OsHBr2Cl4 [C2/m] | HSE06+D3 | maximum local spin moment: 2.088 μB | mixing enthalpy with respect to C2/m OsHBr6 and C2/m OsHCl6: 4.486 meV per atom
Ruddlesden-Popper barium orthostannate [I4/mmm], Mo_Sn center, on 1 of 5 sublattice sites | DFT (r2SCAN) (remark: doubtful) | maximum local spin moment: 1.227 μB
VTaO4 [P21/c], (001) facet, film 5.0 angstroms in thickness | hybrid DFT (HSE06) | maximum local spin moment: 1.583 μB
BaCo2F6 [P-31m] | hybrid DFT (HSE06) | maximum local spin moment: 2.742 μB
dicalcium aluminate (Ca2Al2O5) [Ima2], Y_Ca center, on 1 of 8 sublattice sites | hybrid DFT (HSE06) (remark: doubtful: the result may have an error that comes from the set-up or the analysis) | maximum local spin moment: 0.058 μB
Ga5Al2As6Sb [R3m], neutral V_Ga center (site 4 of 5), supercell size: 42 atoms | DFT (r2SCAN) | maximum local spin moment: 0.271 μB
rhombohedral chromium triiodide, sheet, 1-layer slab | DFT (LDA) | maximum local spin moment: 2.842 μB | MAE per atom (> 0 for easy axis): 0.188 meV per atom | magnetocrystalline anisotropy energy per unit film area (positive for an easy axis): 0.578 mJ/m² | orbital contribution to the magnetic moment of the most magnetic element: 0.097 μB
K2CuVS4 [Fddd], (100) facet, film 4.0 angstroms in thickness | r2SCAN+rVV10 | maximum local spin moment: 2.283 μB
KMnVF6 [P312], (11-20) surface, 8.2 Å film | DFT (PBEsol) | maximum local spin moment: 4.323 μB
Hf2WTiO8 [Pm] | DFT (r2SCAN) | maximum local spin moment: 0.770 μB
EuCdPb [P63mc], (11-20) facet, film 5.0 angstroms in thickness | DFT (r2SCAN) | maximum local spin moment: 6.572 μB
VPd3 [Pm-3m], Be_Pd center, on 1 of 24 sublattice sites | hybrid DFT (HSE06) | maximum local spin moment: 2.046 μB